Calculated properties

## orthorhombic GaB₇In₄P₈As₄ (space group Fmm2, #42)
DFT-r2SCAN results
mixing energy relative to Ga₂InP₂As and B₂InP₂As in the Pmm2 structure: 29.09 meV atom⁻¹